Ba4AuGa in No. 123 by r2SCAN+rVV10 → formation energy -0.42 eV/atom
AgNb2Te4 in No. 6 by r2SCAN+rVV10 → formation energy -0.45 eV/atom
YCr2Si2 in I4/mmm by r²SCAN → formation energy -0.57 eV/atom
Sr3Ca5Mn4Fe4O24 in No. 8 by r2SCAN+U → formation energy -2.36 eV/atom
KPbScBr6 in P-31c by r2SCAN+rVV10 → formation energy -1.65 eV/atom
Y3Au4Sn2Si2 in No. 71 by r²SCAN → formation energy -0.76 eV/atom
Y7In in No. 225 by r²SCAN → formation energy -0.07 eV/atom
ScHfBi in No. 139 by r²SCAN → formation energy -0.46 eV/atom
HfCrSi in No. 129 by r²SCAN → formation energy -0.61 eV/atom
MnRuIr4 in No. 47 by r²SCAN → formation energy -0.13 eV/atom
La2Rh2Ag in No. 127 by r²SCAN → formation energy -0.60 eV/atom
Pt5Cu2Au in No. 55 by r²SCAN → formation energy -0.09 eV/atom